Calculated properties

According to r2SCAN, the Ru-H pair (Ru on Al's site and interstitial H) in Al (Fm-3m) (108-site supercell, 3.33 Å apart, sharing 2 host neighbours, H beside 4 Al) (remark: not checked against measurements) has an E_b (positive if bound) of 0.084 eV.
According to RPBE on rescaled r2SCAN geometries, the Ru-F complex formed by replacing two Cu atoms with one Ru and one F in Cu (copper) (Fm-3m, cubic) (supercell size: 108 sites) (remark: the same calculation in r2SCAN missed its lab check on indium's pairs in Cu and Ag) has a maximum binding energy among the configurations examined (attraction positive) of 0.024 eV.
According to HSE06+rVV10 on r2SCAN+rVV10 geometries, Pd on free-standing graphene with a 21.8° tilt GB (5-7 defects) (remark: the same calculation in r2SCAN+rVV10 missed its lab check) has a depth of the deepest binding site below the free-atom energy (positive if bound) of 1.44 eV, a transition-state energy relative to the isolated atom, for passage through the sheet of 6.12 eV, an energy of the lowest-energy site referenced to the adatom on the pristine sheet of -0.25 eV and a relative energy of the pass-through transition state (zero: adatom on pristine sheet) of 7.31 eV.
According to rev-vdW-DF2 on r2SCAN+rVV10 geometries, Li adatom on free-standing 1H-MoS₂ monolayer with a θ = 21.8° 5-7 tilt GB featuring Mo-Mo bonds (remark: the same calculation in r2SCAN+rVV10 missed its lab check) has a depth of the deepest binding site below the free-atom energy (positive if bound) of 3.10 eV, a transition-state energy relative to the isolated atom, for passage through the sheet of -1.21 eV, an energy of the lowest-energy site referenced to the adatom on the pristine sheet of -1.38 eV and a relative energy of the pass-through transition state (zero: adatom on pristine sheet) of 0.51 eV.
At the HSE06+rVV10 on r2SCAN+rVV10 geometries level, Cr/1H-MoTe₂ monolayer with one upper-face Te monovacancy (one Cr atom, no substrate) (remark: the same calculation in r2SCAN+rVV10 missed its lab check) shows a depth of the deepest binding site below the free-atom energy (positive if bound) of 3.23 eV, a transition-state energy relative to the isolated atom, for passage through the sheet of -0.17 eV, an energy of the lowest-energy site referenced to the adatom on the pristine sheet of -2.12 eV and a relative energy of the pass-through transition state (zero: adatom on pristine sheet) of 0.94 eV.
According to HSE06+rVV10 on r2SCAN+rVV10 geometries, Pd adatom on free-standing O-doped 1H-MoTe₂ monolayer (one upper-face Te replaced by O) (remark: the same calculation in r2SCAN+rVV10 missed its lab check) has a depth of the deepest binding site below the free-atom energy (positive if bound) of 2.47 eV, a transition-state energy relative to the isolated atom, for passage through the sheet of -0.84 eV, an energy of the lowest-energy site referenced to the adatom on the pristine sheet of 0.04 eV and a relative energy of the pass-through transition state (zero: adatom on pristine sheet) of 1.67 eV.
According to r2SCAN+rVV10, Mo single atom on pristine 1T-phase ZrS₂ monolayer, free-standing (remark: this method missed its lab check; may not be converged) has a depth of the deepest binding site below the free-atom energy (positive if bound) of 3.56 eV, a transition-state energy relative to the isolated atom, for passage through the sheet of -0.93 eV, a most favourable site energy per Mo atom relative to bulk Mo of 2.43 eV and an energy of the penetration transition state referenced to bulk Mo of 5.06 eV.
According to r2SCAN+rVV10, a single Li atom on free-standing graphene with a V4 pore formed by removing a C atom together with its three nearest neighbours, 6 rim atoms each capped by one H (remark: this method missed its lab check) has a depth of the deepest binding site below the free-atom energy (positive if bound) of 1.95 eV, a transition-state energy relative to the isolated atom, for passage through the sheet of -1.32 eV, a most favourable site energy per Li atom relative to bulk Li of -0.33 eV, an energy of the penetration transition state referenced to bulk Li of 0.30 eV, an energy of the lowest-energy site referenced to the adatom on the pristine sheet of -0.57 eV and a relative energy of the pass-through transition state (zero: adatom on pristine sheet) of 0.07 eV.
According to HSE06+rVV10 on r2SCAN+rVV10 geometries, one Pd adatom on free-standing monolayer 1H-MoS₂ with three vacant S columns around one ring (remark: the same calculation in r2SCAN+rVV10 missed its lab check) has a depth of the deepest binding site below the free-atom energy (positive if bound) of 4.03 eV, a transition-state energy relative to the isolated atom, for passage through the sheet of -3.05 eV, an energy of the lowest-energy site referenced to the adatom on the pristine sheet of -1.87 eV and a relative energy of the pass-through transition state (zero: adatom on pristine sheet) of -0.89 eV.
At the HSE06+rVV10 on r2SCAN+rVV10 geometries level, one Ru atom on free-standing pristine graphene, at 4% biaxial tension (remark: the same calculation in r2SCAN+rVV10 missed its lab check) shows a depth of the deepest binding site below the free-atom energy (positive if bound) of 1.87 eV and a transition-state energy relative to the isolated atom, for passage through the sheet of 4.80 eV.
According to RPBE on r2SCAN+rVV10 geometries, 1T-PtSe₂ monolayer, free-standing, with one top-side Se point vacancy and one W atom (remark: the same calculation in r2SCAN+rVV10 missed its lab check; a lower state that displaces an atom of the sheet isn't counted) has a depth of the deepest binding site below the free-atom energy (positive if bound) of 4.98 eV.
According to r2SCAN+rVV10, single Zn atom on freestanding 1H-phase WS₂ monolayer with two S vacancies on opposite faces at nearest sites (remark: this method missed its lab check) has a depth of the deepest binding site below the free-atom energy (positive if bound) of 0.25 eV, a transition-state energy relative to the isolated atom, for passage through the sheet of 3.12 eV, a most favourable site energy per Zn atom relative to bulk Zn of 1.43 eV, an energy of the penetration transition state referenced to bulk Zn of 4.81 eV, an energy of the lowest-energy site referenced to the adatom on the pristine sheet of -0.08 eV and a relative energy of the pass-through transition state (zero: adatom on pristine sheet) of 3.29 eV.
According to HSE06+rVV10 on r2SCAN+rVV10 geometries, one Au atom on free-standing graphene with a six-atom hole (one ring) whose 6 rim atoms are replaced by O (remark: the same calculation in r2SCAN+rVV10 missed its lab check) has a depth of the deepest binding site below the free-atom energy (positive if bound) of 0.37 eV and an energy of the lowest-energy site referenced to the adatom on the pristine sheet of -0.07 eV.
At the RPBE on rescaled r2SCAN geometries level, the pair of substitutional Ti on the Al site and off-centre substitutional C on the Ni site in NiAl (nickel monoaluminide) (Pm-3m, cubic) (CsCl structure, 108-atom host supercell, relaxed distance 1.96 Å, ideal site distance 2.48 Å, 3 common host neighbors, C with 1 Ni and 3 Al neighbors) (remark: not checked against measurements; the lone C has another site of nearly the same energy; may include binding to the vacancy beside C) shows an E_b (positive if bound) of 0.832 eV.
According to r2SCAN+rVV10, single Ru atom on freestanding monolayer h-BN with a tetravacancy (one N and its three nearest neighbours missing) (remark: this method missed its lab check) has a depth of the deepest binding site below the free-atom energy (positive if bound) of 8.73 eV, a most favourable site energy per Ru atom relative to bulk Ru of -2.06 eV and an energy of the lowest-energy site referenced to the adatom on the pristine sheet of -7.84 eV.
At the r2SCAN+rVV10 level, Co on free-standing graphene with an O_4 divacancy (O substituting rim carbons) (remark: this method missed its lab check) shows a depth of the deepest binding site below the free-atom energy (positive if bound) of 1.80 eV, a most favourable site energy per Co atom relative to bulk Co of 3.10 eV and an energy of the lowest-energy site referenced to the adatom on the pristine sheet of -0.97 eV.
At the HSE06+rVV10 on r2SCAN+rVV10 geometries level, one Ni atom on free-standing monolayer 1H-MoTe2 with O in place of one Te of the upper face (remark: the same calculation in r2SCAN+rVV10 missed its lab check) shows a depth of the deepest binding site below the free-atom energy (positive if bound) of 2.48 eV and a transition-state energy relative to the isolated atom, for passage through the sheet of -1.75 eV.
At the r2SCAN+rVV10 level, Al adatom on free-standing graphene with a hexavacancy (one six-membered ring missing) whose 6 rim atoms are replaced by O (remark: this method missed its lab check) shows a depth of the deepest binding site below the free-atom energy (positive if bound) of 0.97 eV, a most favourable site energy per Al atom relative to bulk Al of 2.76 eV and an energy of the lowest-energy site referenced to the adatom on the pristine sheet of 0.10 eV.
According to RPBE on r2SCAN+rVV10 geometries, single K atom on freestanding 1H-phase MoS₂ monolayer with two S vacancies on opposite faces at nearest sites (remark: the same calculation in r2SCAN+rVV10 missed its lab check) has a depth of the deepest binding site below the free-atom energy (positive if bound) of 2.23 eV, a transition-state energy relative to the isolated atom, for passage through the sheet of 5.96 eV, an energy of the lowest-energy site referenced to the adatom on the pristine sheet of -1.01 eV and a relative energy of the pass-through transition state (zero: adatom on pristine sheet) of 7.18 eV.
According to rev-vdW-DF2 on r2SCAN+rVV10 geometries, single Ga atom on freestanding 1H-phase WS₂ monolayer with two S vacancies on opposite faces at nearest sites (remark: the same calculation in r2SCAN+rVV10 missed its lab check) has a depth of the deepest binding site below the free-atom energy (positive if bound) of 2.15 eV, a transition-state energy relative to the isolated atom, for passage through the sheet of 1.73 eV, an energy of the lowest-energy site referenced to the adatom on the pristine sheet of -1.26 eV and a relative energy of the pass-through transition state (zero: adatom on pristine sheet) of 2.62 eV.
At the HSE06+rVV10 on r2SCAN+rVV10 geometries level, Au adatom on freestanding h-BN monolayer with one missing hexagonal ring (six atoms) (remark: the same calculation in r2SCAN+rVV10 missed its lab check) shows a depth of the deepest binding site below the free-atom energy (positive if bound) of 3.74 eV and an energy of the lowest-energy site referenced to the adatom on the pristine sheet of -3.42 eV.
At the RPBE on r2SCAN+rVV10 geometries level, Li adatom on freestanding pristine h-BN monolayer, biaxially stretched by 4% (remark: the same calculation in r2SCAN+rVV10 missed its lab check) shows a depth of the deepest binding site below the free-atom energy (positive if bound) of -0.05 eV and a transition-state energy relative to the isolated atom, for passage through the sheet of 5.40 eV.
At the RPBE on r2SCAN+rVV10 geometries level, one Al atom on a perfect InSe monolayer without a substrate (remark: the same calculation in r2SCAN+rVV10 missed its lab check; may not be converged) shows a depth of the deepest binding site below the free-atom energy (positive if bound) of 0.90 eV and a transition-state energy relative to the isolated atom, for passage through the sheet of 0.05 eV.
According to RPBE on r2SCAN+rVV10 geometries, single Sn atom on free-standing ML 1T-HfS₂ with a top-bottom S vacancy pair at the shortest possible separation (remark: the same calculation in r2SCAN+rVV10 missed its lab check; may not be converged) has a depth of the deepest binding site below the free-atom energy (positive if bound) of 2.34 eV, a transition-state energy relative to the isolated atom, for passage through the sheet of -1.20 eV, an energy of the lowest-energy site referenced to the adatom on the pristine sheet of -0.74 eV and a relative energy of the pass-through transition state (zero: adatom on pristine sheet) of 0.40 eV.
According to RPBE on rescaled r2SCAN geometries, the interstitial O-O pair in Ru (ruthenium metal) (P6₃/mmc, hexagonal) (96-atom host supercell, solutes separated by 1.95 Å, 3 host atoms adjacent to both, 4 ruthenium atoms around each oxygen) (remark: not checked against measurements; the interaction reaches far, so further shells and periodic images may matter) has an E_b (positive if bound) of -2.026 eV.
At the rev-vdW-DF2 on r2SCAN+rVV10 geometries level, Pd adatom on freestanding h-BN monolayer with one missing hexagonal ring (six atoms) (remark: the same calculation in r2SCAN+rVV10 missed its lab check) shows a depth of the deepest binding site below the free-atom energy (positive if bound) of 5.56 eV and an energy of the lowest-energy site referenced to the adatom on the pristine sheet of -4.45 eV.
At the rev-vdW-DF2 on r2SCAN+rVV10 geometries level, isolated Ag atom on free-standing monolayer h-BN with a tetravacancy (one N and its 3 neighbours removed) whose 6 rim sites are occupied by O (remark: the same calculation in r2SCAN+rVV10 missed its lab check) shows a depth of the deepest binding site below the free-atom energy (positive if bound) of 0.22 eV, a transition-state energy relative to the isolated atom, for passage through the sheet of 0.63 eV, an energy of the lowest-energy site referenced to the adatom on the pristine sheet of -0.04 eV and a relative energy of the pass-through transition state (zero: adatom on pristine sheet) of 0.80 eV.
At the rev-vdW-DF2 on r2SCAN+rVV10 geometries level, Li/1H-WSe₂ monolayer with one upper-face Se monovacancy (one Li atom, no substrate) (remark: the same calculation in r2SCAN+rVV10 missed its lab check) shows a depth of the deepest binding site below the free-atom energy (positive if bound) of 2.15 eV and an energy of the lowest-energy site referenced to the adatom on the pristine sheet of -1.12 eV.
According to r2SCAN+rVV10, one Mn atom on a free-standing 1H-WS₂ monolayer with an S tetravacancy, two adjacent sites vacant in both the top and bottom faces (remark: this method missed its lab check) has a depth of the deepest binding site below the free-atom energy (positive if bound) of 3.21 eV, a transition-state energy relative to the isolated atom, for passage through the sheet of -0.49 eV, a most favourable site energy per Mn atom relative to bulk Mn of 0.25 eV, an energy of the penetration transition state referenced to bulk Mn of 2.97 eV, an energy of the lowest-energy site referenced to the adatom on the pristine sheet of -2.58 eV and a relative energy of the pass-through transition state (zero: adatom on pristine sheet) of 0.14 eV.
According to HSE06+rVV10 on r2SCAN+rVV10 geometries, W/1H-WSe₂ monolayer with one upper-face Se monovacancy (one W atom, no substrate) (remark: the same calculation in r2SCAN+rVV10 missed its lab check) has a depth of the deepest binding site below the free-atom energy (positive if bound) of 4.94 eV, a transition-state energy relative to the isolated atom, for passage through the sheet of -0.94 eV, an energy of the lowest-energy site referenced to the adatom on the pristine sheet of -3.77 eV and a relative energy of the pass-through transition state (zero: adatom on pristine sheet) of 0.23 eV.
At the HSE06+rVV10 on r2SCAN+rVV10 geometries level, Pb single atom on pristine 1T-phase SnS₂ monolayer, free-standing (remark: the same calculation in r2SCAN+rVV10 missed its lab check; may not be converged) shows a depth of the deepest binding site below the free-atom energy (positive if bound) of 2.19 eV.
According to rev-vdW-DF2 on r2SCAN+rVV10 geometries, one Co atom on free-standing monolayer h-BN with a single B vacancy whose 3 rim atoms are replaced by O (remark: the same calculation in r2SCAN+rVV10 missed its lab check) has a depth of the deepest binding site below the free-atom energy (positive if bound) of 0.66 eV, a transition-state energy relative to the isolated atom, for passage through the sheet of 0.63 eV, an energy of the lowest-energy site referenced to the adatom on the pristine sheet of -0.11 eV and a relative energy of the pass-through transition state (zero: adatom on pristine sheet) of 1.19 eV.